Calculated properties

Hf2Sb2S7 in Imm2
functional: r²SCAN
refractive index na (E ∥ a): 2.858
refractive index for polarisation parallel to the b-axis: 3.326
refractive index for light polarized along the c axis: 2.418

gadolinium oxytelluride in I4/mmm, tetragonal, at 600 kelvin
functional: r²SCAN
frequency at 50% cumulative lattice thermal conductivity: 91 1/cm
frequency at 90% cumulative lattice thermal conductivity: 413 1/cm